{"compound": "zinc-blende SiGe", "space_group": "F-43m", "system": "Ag on Si's site, an ordered alloy, charge 0, spin 1/2, about Cs symmetry, nucleus: Si with 4 Ge at 2.37 to 2.41 Å, 2.37 Å from the atom with the most spin, mean of 2 alike", "method": "HSE", "remark": "not the lowest state that a search found; not HSE06's ground state; may be spin-contaminated; sensitive to the k-mesh", "net spin on the atom (in its Voronoi cell) [electrons]": 0.037, "net s spin on the atom (in its PAW sphere) [electrons]": 0.001, "net p spin on the atom (in its PAW sphere) [electrons]": 0.010, "net d spin on the atom (in its PAW sphere) [electrons]": 0.003}
{"compound": "monoclinic hafnium oxide", "system": "(Al_Hf + W_Hf) complex, charge -2, spin 3/2, about C1 symmetry, nucleus: Hf with 7 O at 2.03 to 2.27 Å, 3.12 Å from the atom with the most spin", "method": "PBEsol on HSE06 geometries", "net spin on the atom (in its Voronoi cell) [electrons]": 0.020}
{"compound": "cubic yttrium oxide", "system": "(F_O + F_O) complex, charge -1, spin 1/2, about C1 symmetry, nucleus: Y with 4 O at 2.19 to 2.34 Å and 1 F at 2.34 Å, with the most spin", "method": "DD-PBE0 on HSE06 geometries", "net spin on the atom (in its Voronoi cell) [electrons]": 0.214}
{"compound": "β-silicon nitride", "system": "Ir_Si center, charge -1, spin 1, about Cs symmetry, nucleus: Si with 4 N at 1.67 to 1.79 Å, 2.8 Å from the atom with the most spin", "method": "r2SCAN on HSE06 geometries", "remark": "the ground state is unsure", "net spin on the atom (in its Voronoi cell) [electrons]": 0.004}
{"compound": "4H-silicon carbide", "space_group": "P6_3mc", "system": "(Mg_Si + N_C) complex, 4H polytype, charge 0, spin 1/2, on the hexagonal site of C and the quasi-cubic site of Si, about C1 symmetry, nucleus: C with 4 Si at 1.88 to 1.90 Å, 2.88 Å from the atom with the most spin, the higher in isotropic coupling's size of 2 such", "method": "r2SCAN on HSE06 geometries", "net spin on the atom (in its Voronoi cell) [electrons]": 0.062}
{"compound": "diamond (carbon)", "system": "(Sn_C + V_C) complex, charge -1, spin 1/2, about C2h symmetry, nucleus: C with 4 C at 1.52 to 1.55 Å, 2.41 Å from the atom with the most spin, mean of 4 alike", "method": "r2SCAN on HSE06 geometries", "net spin on the atom (in its Voronoi cell) [electrons]": 0.011}
{"compound": "m-zirconia", "system": "(Ca_Zr + Ta_Zr) complex, charge -2, spin 1/2, about C1 symmetry, nucleus: Zr with 7 O at 2.06 to 2.27 Å, 3.43 Å from the atom with the most spin", "method": "r2SCAN on HSE06 geometries", "net spin on the atom (in its Voronoi cell) [electrons]": 0.017}
{"compound": "silicon", "system": "(Te_Si + V_Si) complex, charge 0, spin 1, about C3v symmetry, nucleus: Si with 4 Si at 2.35 to 2.37 Å, 2.37 Å from the atom with the most spin, mean of 6 alike", "method": "r2SCAN on HSE06 geometries", "remark": "the ground state is unsure", "net spin on the atom (in its Voronoi cell) [electrons]": 0.044}
{"compound": "gallium phosphide", "system": "(Cd_Ga + Zn_Ga) complex, charge -1, spin 1/2, about Cs symmetry, nucleus: P with 2 Ga at 2.31 Å, 1 Zn at 2.36 Å and 1 Cd at 2.55 Å, with the most spin", "method": "HSE", "net spin on the atom (in its Voronoi cell) [electrons]": 0.322, "net s spin on the atom (in its PAW sphere) [electrons]": 0.006, "net p spin on the atom (in its PAW sphere) [electrons]": 0.187}
{"compound": "indium phosphide", "system": "(S_P + V_In) complex, charge 0, spin 1, about Cs symmetry, nucleus: P with 4 In at 2.56 to 2.57 Å, 4.07 Å from the atom with the most spin, mean of 2 alike", "method": "r2SCAN on HSE06 geometries", "remark": "the ground state is unsure", "net spin on the atom (in its Voronoi cell) [electrons]": 0.046}
{"compound": "zirconium silicate", "space_group": "I4_1/amd", "system": "(F_O + V_O) complex, charge -2, spin 1/2, about Cs symmetry, nucleus: Zr with 7 O at 2.23 to 2.79 Å and 1 Si at 2.52 Å, with the most spin", "method": "PBEsol on HSE06 geometries", "net spin on the atom (in its Voronoi cell) [electrons]": 0.445}
{"compound": "gallium arsenide", "system": "Pt_Ga center, charge 0, spin 3/2, about Td symmetry, nucleus: Ga with 4 As at 2.45 Å, 6.94 Å from the atom with the most spin, mean of 12 alike", "method": "DD-PBE0 on HSE06 geometries", "remark": "the ground state is unsure", "net spin on the atom (in its Voronoi cell) [electrons]": 0.000}
{"compound": "rutile tin dioxide", "system": "Mo_Sn center, charge +1, spin 1/2, about D2h symmetry, nucleus: Sn with 6 O at 2.05 to 2.10 Å, 3.21 Å from the atom with the most spin, mean of 2 alike", "method": "PBEsol on HSE06 geometries", "net spin on the atom (in its Voronoi cell) [electrons]": 0.030}
{"compound": "α-quartz silica", "system": "(Al_Si + Li_i) complex, charge -1, spin 1/2, about C1 symmetry, nucleus: Si with 4 O at 1.65 to 1.73 Å, with the most spin", "method": "r2SCAN on HSE06 geometries", "remark": "this charge is never the stable one", "net spin on the atom (in its Voronoi cell) [electrons]": 0.309}
{"compound": "anatase (titanium dioxide)", "system": "(F_O + N_O) complex, charge +1, spin 1/2, about Cs symmetry, nucleus: F with 3 Ti at 2.05 to 2.26 Å, part of the defect, 2.54 Å from the atom with the most spin", "method": "PBEsol on HSE06 geometries", "remark": "this charge is never the stable one", "net spin on the atom (in its Voronoi cell) [electrons]": 0.003}
{"compound": "ordered Hf0.5Zr0.5O2", "space_group": "Pc", "system": "(F_O + Si_Hf) complex, polar orthorhombic phase, Hf and Zr in alternate (001) planes, charge 0, spin 1/2, on the O site with 2 Hf and 1 Zr at a mean 2.11 Å, about C1 symmetry, nucleus: Hf with 7 O at 2.03 to 2.26 Å, 3.39 Å from the atom with the most spin", "method": "HSE", "remark": "this charge is never the stable one", "net spin on the atom (in its Voronoi cell) [electrons]": 0.009, "net p spin on the atom (in its PAW sphere) [electrons]": 0.001, "net d spin on the atom (in its PAW sphere) [electrons]": 0.008}